Calculated properties

[r²SCAN molecular dynamics] fluorinated m-HfO₂(001) (7.6 bridging F nm⁻²), further modified with 0.9 nm⁻² of O each replaced by 2 F, recoil ejection of HfF from the surface, collective outward surface-normal recoil of 27.05 eV on HfF with its co-shared ligands, 5 Hf-O, 1 Hf-F and 1 F-Hf substrate bonds, Hf 2.23 Å below the highest atom, 1.06 nm² cell, 0 K, one trajectory, ejecta = kicked atoms and ligands that came along, less those that separated: E⊥ of the departing fragment at 87.99 fs = 9.71 eV, E⊥ of the departing fragment at 104.06 fs = 7.40 eV, E⊥ of the departing fragment at 124.35 fs = 5.77 eV, E⊥ of the departing fragment at 146.35 fs = 5.91 eV, E⊥ of the departing fragment at 167.07 fs = 5.14 eV, E⊥ of the departing fragment at 191.78 fs = 3.75 eV
[optB88-vdW//rev-vdW-DF2] reaction Ir(hfac)(CO)2(g) + NH3(g) → Ir(s) + 2 CF3CHO(g) + HCN(g) + 2 CO(g) + 1/2 H2(g), hfac: hexafluoroacetylacetonate (remark: this method missed its lab check, putting depositions too far uphill): electronic contribution to the reaction energy = 4.10 eV, ΔrG at 200 °C, pi = 1 bar for every gas = 0.90 eV, ΔrG at 300 °C, pi = 1 bar for every gas = 0.32 eV, ΔrG at 400 °C, pi = 1 bar for every gas = -0.26 eV
[rev-vdW-DF2//r²SCAN+rVV10] α-AlF₃(112̄0) slab, reaction Al* + 3 F* + 2 CO(g) → Al vacancy + AlF3(CO)2(g) at a top Al atom (originally bonded to 5 F), surface unit cell of 1.39 nm² (remark: not checked against measurements): overall ΔE per removed atom = 2.54 eV
[r²SCAN on HSE06 geometries] monoclinic ZrO₂, titanium-nitrogen pair (Ti_Zr–N_O), charge +2, spin 1/2, on the O site with 3 Zr at a mean 2.09 Å, about C1 symmetry, nucleus: Zr with 6 O at 2.05 to 2.27 Å and 1 N at 2.37 Å, 2.37 Å from the atom with the most spin: N↑ − N↓ in the atom's Voronoi cell = -0.005 electrons
[LAK on r²SCAN geometries] heavily doped InP (F-43m) with 1.56% substitution of In by Ga ([Ga] = 3.1×10²⁰ cm⁻³), ordered doping with neutral centers, lattice parameters constrained to undoped r2SCAN+rVV10 values, excluding spin-orbit coupling (remark: not checked against measurements): conduction electron group velocity as a fraction of the undoped band's at the filling level for one electron per dopant atom, corrected for folding by the dopant superlattice = 1, fraction of spectral weight remaining in the unfolded conduction band at the one-electron-per-dopant filling level = 99 %, Ga character of the conduction band at the Fermi level corresponding to one electron per dopant = 2.2 %, projection of the pristine host conduction band onto the atom the dopant replaces, at the Fermi energy assuming one electron per dopant = 0.9 %
[hybrid DFT (HSE06)] Hf_Se in free-standing monolayer 2H-MoSe₂ (remark: such values missed their lab check): (+/0) donor level above the valence band = 0.22 eV, donor ionization energy (+/0) = 1.76 eV, Fermi-level position of the +1/0 charge-state transition, with the vacuum level as zero = -5.51 eV
[r²SCAN+rVV10] (110) surface of tantalum carrying 0.8 F per nm² on the terrace, etch step *TaF3 + *F → TaF4(g) (the Ta is an adatom, and takes F from the terrace), surface unit cell of 1.23 nm² (remark: its electronic state is in doubt; the open-shell product is less sure): ZPVE correction to the reaction energy to the isolated products = -0.03 eV
[HISS] a Si dangling bond (backed by two N and one O) with added NH2 near the interface of Si4O5N2 on Si(001), 4.1 Å into the amorphous Si4O5N2 from interface 1 (remark: one site in one model; the site was built around H, so may be tight; a lower structure may be missing; the passivant also bonds to other atoms; not checked against measurements): binding energy with respect to a gas-phase NH₂ radical, positive when bound, with charge q = 0 before and after = 2.84 eV, Eb(NH₂) relative to the isolated NH₂ radical, Eb > 0 if bound, EF = EV of Si = 2.79 eV, binding energy (positive if bound) relative to a free NH₂ radical, Fermi level at mid-gap of Si = 2.84 eV, passivation energy relative to a free NH₂ radical (positive for binding), EF at the conduction-band edge of Si = 2.84 eV
[r²SCAN-D4/SMD//B3LYP-D4] Si-H cleavage, Si(CH₃)₃-H cluster for H-rich SiC or SiCO, HF₂⁻, aqueous, explicit solvation by 3 extra waters, 1 molar etchant, direct channel, not via an adduct (remark: this method missed its lab check; the change with temperature is unreliable): log10(k_Eyring/s⁻¹) per bond at 80 °C with 1 mol/L etchant = -1.4
[PBE0-D3(BJ) on r²SCAN+rVV10 geometries] amorphous SiOₓ with x = 1.75 (modelled as Si40O70), one HF molecule, at one cell's lowest site, centred 2.54 Å from the nearest atom of the undisturbed glass, closest contact H to O 1.63 Å (remark: not checked against measurements; the glass is a bond-switching model): dissolution energy (referenced to the free gas, negative if favorable) = -0.40 eV
[ωB97X-D3(BJ)] transition state of the gas-phase protolysis Rh(hfac)(CO)2 + (CH3)2NNH2 → Rh(CH3N(CH3)NH)(CO)2 + Hhfac, singlet path, step 1 of 2; Hhfac: hexafluoroacetylacetone (enol), hfac: hexafluoroacetylacetonate: imag. freq. (abs. value) = 59 1/cm, sum of Hirshfeld atomic charges Σq over the fragment from reactant 1 = -0.41 e
[PBEsol on r²SCAN geometries] Mo2C [Pbcn], Fe migration by the vacancy mechanism, on Mo's site, paired with a vacancy of Mo, axes a < c < b (remark: not checked against measurements): solute–vacancy binding enthalpy at 0 K (positive when the pair is bound) = 0.33 eV
[LAK on r²SCAN geometries] α-Ga2O3 (R-3c) with Ti on 1.56% of the Ga sites (6.5×10²⁰ cm⁻³), periodic array of neutral dopants, at the undoped r2SCAN lattice, site symmetry 1, no spin-orbit coupling (remark: not checked against measurements; another form is close in energy, and other methods may prefer it): fraction of the conduction band edge state on titanium = 0.4 %, CBM spin splitting (minority − majority) = 0.003 eV
[PBEsol ΔSCF on r²SCAN+rVV10 geometries] hydroxylated α-cristobalite SiO₂(101) (single silanols, 4.9 OH/nm²), N atom (in C6H19N3OTa; bonded to 2 C and Ta; N-C 1.45 to 1.46 Å, N-Ta 2.00 Å) of the adsorbed product of the step O-Ta(NMe2)4* + H2O → O-Ta(NMe2)3(OH)* + HNMe2 (earlier: Ta(NMe2)5 binds at O-H and loses NMe2 as HNMe2), θ = 0.61 nm⁻² (remark: not checked against measurements; the product may have lower forms): N 1s BE shift, ref. N bonded to 2 C and Ta in gaseous Ta(NMe2)5, averaged over 5 such atoms = 0.72 eV
[DFT-PBEsol] diffusion of the Si vacancy along the coincidence interface of tetragonal MoSi2(110) with TiN(001), 6:12 coincidence cell, rotation angle 1.7°, TiN strained by 2.7% and -3.8% (remark: the same calculation in r2SCAN missed its lab check; an idealized interface): migration barrier in the easiest direction minus the bulk's, plus the segregation energy = -1.28 eV
[HSE06 on r²SCAN geometries] amorphous indium-gallium oxide (3:1 In:Ga), O atom (bonded to 2 In and 1 Ga; to 3 In and 1 Ga without the defect; 3.27 Å from the defect) at interstitial H (charge +1; as a hydroxyl; nearest metals In at 2.7 Å, In at 2.7 Å, In at 2.8 Å, In at 2.9 Å and In at 3.0 Å) (remark: such values missed their lab check; a learned potential made the glass; includes a lasting rearrangement of the glass): nuclear quadrupole coupling constant C_Q of ¹⁷O = 5.03 MHz
[DFT (r2SCAN)] amorphous In-Ga oxide (In:Ga = 1:1), O atom (bonded to 3 In; to 3 In and 1 Ga without the defect; 2.26 Å from the defect) at an O vacancy with one H 3.2 Å away (charge -1; as H on metal; the missing O was bonded to 3 In and 1 Ga; the metals nearest to the vacant site are Ga at 1.7 Å, In at 1.8 Å, In at 2.5 Å, Ga at 3.6 Å and Ga at 3.7 Å) (remark: such values missed their lab check; a learned potential made the glass; metals trap two of the electrons, and in HSE06 such forms are almost never as stable as charge +1): nuclear quadrupole coupling constant C_Q of ¹⁷O = 3.96 MHz, quadrupolar asymmetry parameter ηQ = 0.15
[spin-polarized r²SCAN+rVV10 on geometries relaxed without spin] monoclinic-phase (P21/c) ZrO₂ (001) capacitor with shorted O-terminated IrO₂(100) top and bottom electrodes, 8 cation planes thick, clamped to the polar phase's lattice, twofold axis a along the polar phase's long axis, rutile IrO2 strained to fit the film, single domain (remark: the same calculation in HSE06 missed its lab check; an electrode reconstructed): average electron Schottky barrier of the top and bottom interfaces = 2.08 eV, ΦBp (mean of top and bottom interfaces) = 2.11 eV
[ωB97X-D3(BJ)] gas-phase TS for protolytic formation of Ta(OH)₂I₃ from Ta(OH)I₄ and H₂O with release of HI, on the singlet potential energy surface: r(H–I) for the bond being formed = 1.73 Å, Mayer bond order of the developing hydrogen–iodine bond = 0.72
[CCSD(T)//ωB97X-D3(BJ)] gaseous ZrCl2(NEtMe), name: dichloro(ethylmethylamido)zirconium (remark: not checked against measurements): ionisation energy (vertical) = 6.87 eV, adiabatic IP (cation undergoes rearrangement) = 6.59 eV, EA_v = 0.83 eV, EA_ad = 0.91 eV, negative-ion vertical detachment energy = 0.95 eV
[LAK on r²SCAN geometries] amorphous gallium-zinc oxide (2:1 Ga:Zn), Ga atom (bonded to 4 O; 2.24 Å from the defect) at interstitial H (charge -1; as H on metal; nearest metals Ga at 1.7 Å, Zn at 1.8 Å, Ga at 2.2 Å, Zn at 3.0 Å and Ga at 3.1 Å) (remark: such values missed their lab check; a learned potential made the glass; usually not the lowest form at this charge): ⁷¹Ga quadrupole coupling constant (C_Q) = -14.2 MHz
[TASK on r²SCAN geometries] heavily Bi-doped Si₃Ge (P-4m2) with 1.56% substitution on the Ge sublattice (1.9×10²⁰ cm⁻³), neutral dopants arranged periodically in an ordered alloy, fixed undoped r2SCAN cell, without spin-orbit interaction (remark: not checked against measurements): VBM shift upon doping, with host-core alignment = -0.008 eV, spectral weight retained by the valence band edge = 100 %, VBM weight on Bi = 0.6 %, doping-induced conduction band edge shift (aligned at the host cores) = -0.088 eV, remaining spectral weight at the bottom of the conduction band = 94 %, fraction of the conduction band edge state on bismuth = 4.0 %
[RPBE] single Mo adatom at an A step (with a square microfacet) of fcc Co(111) (remark: the same calculation in r2SCAN+rVV10 missed its lab check on metal adatoms; functionals disagree on its spin; one such structure, met by chance): E_ads (free-atom reference) after it has entered or rearranged the surface = -4.303 eV
[r²SCAN with a full core hole] amorphous gallium-zinc oxide (1:5 Ga:Zn), O atom (of a hydroxyl; neighbours Ga at 1.84 Å (which has 4 O), Zn at 2.03 Å (4 O); H at 0.987 Å; 0.99 Å from the defect) at interstitial H (charge +1; as a hydroxyl; nearest metals Zn at 2.3 Å, Zn at 2.4 Å, Zn at 2.4 Å, Ga at 2.6 Å and Zn at 3.1 Å), 1 eV line broadening, absolute energy scale set by the measured peak of ZnO (remark: not checked against measurements; a learned potential made the glass; includes a lasting rearrangement of the glass): O K-edge peak absorption cross section (single peak) = 1.41 Mb
[hybrid DFT (HSE06)] InGaZnO₄ [P2/m, No. 10], vacancy-silicon pair (V_In–Si_Ga), cation-ordered, 6-fold O-coordinated In site at a mean 2.19 Å, total moment 1 μB (charge +1) and 2 μB (charge 0), metastable at charges +1 and 0 (remark: the same atoms are lower as another defect; may be a broken-symmetry spin state; one charge is never the lowest (negative U); depends on the cell's size; from an extrapolated curve; such barriers missed their lab check, and real ones can be far lower): electron capture barrier Eb (classical, CCD, initial charge state q = +1) = 1.53 eV, Marcus electron-capture barrier, q = +1 = 2.22 eV, classical hole trapping barrier from configuration-coordinate potential energy curves, defect charge 0 before capture = 0.12 eV, ΔEb for h⁺ capture (Marcus), initial charge state 0 = 0.13 eV
[rev-vdW-DF2] Si₂H₆* on Ni/Si-terminated NiSi(111) precovered with 6.9 Cl*/nm², 1.16 nm² surface supercell (remark: this method missed its lab check on clean surfaces; an adsorbed state may be short-lived; it binds differently on the clean surface): ΔΔE_ads vs. clean surface (positive = weaker binding) = -0.02 eV
[DFT (r2SCAN)] orthorhombic MgZnO₂ (Pmc2₁) doped with F at 1.56% of the O sites, i.e. 6.6×10²⁰ F per cm³, ordered alloy, periodic array of neutral dopants, site beside 2 Mg and 2 Zn, at the undoped r2SCAN lattice, site symmetry m, no spin-orbit coupling (remark: not checked against measurements; another form is close in energy, and other methods may prefer it): EF − E_CBM = 0.738 eV
[r²SCAN (VASP)] Au [Fm3̄m, No. 225], Ca_Au at the (111) CTB: relaxation volume far from the fault = 7.3 Å^3
[rev-vdW-DF2] Al/Cu-terminated η2-CuAl(001) (axes b < c < a) with adsorbed cyclo[CH₂CH₂CH₂CH₂CH₂] (remark: this method missed its lab check): chemisorption or physisorption energy (negative if bound) = -0.42 eV, formation energy w.r.t. CH₄(g) + H₂(g) = 3.04 eV
[hybrid DFT (HSE06)] sinoite (Si₂N₂O), nickel replacing silicon, total magnetization (μB): 3 for q = -1, 2 for q = -2 (remark: from an extrapolated curve; such barriers missed their lab check, and real ones can be far lower): electron capture barrier Eb (classical, CCD, initial charge state q = -1) = 1.66 eV
[DFT (r2SCAN)] amorphous indium-gallium oxide (2:1 In:Ga), O atom (bonded to 2 In and 1 Ga; 3.37 Å from the defect) at an O vacancy holding one H (charge +1; as H on metal; the missing O was bonded to 2 In and 2 Ga; nearest metals Ga at 2.0 Å, In at 2.0 Å, In at 2.2 Å, Ga at 2.5 Å and Ga at 3.7 Å) (remark: not checked against measurements; a learned potential made the glass; without the cell's charged background, about 0.2 eV higher per unit of positive charge; with the core hole its sign may differ): initial-state O 1s core-level binding energy shift relative to the O average in the defect-free film = -0.25 eV, defect-induced initial-state shift in the O 1s binding energy of the same atom = 0.00 eV
[HISS] substitutional N on an O site near the amorphous HfO₂/amorphous In₂O₃ interface, 0.6 Å deep in a-In₂O₃, measured from interface 1 (remark: one site in one model; a metastable level in HSE06; the glass itself may hold the carrier; includes a wider rearrangement of the stack; an unsure charge correction; the same calculation in HSE06 missed its lab check): thermodynamic transition level ε(+5/+4) relative to the valence band maximum of amorphous In₂O₃ = 2.93 eV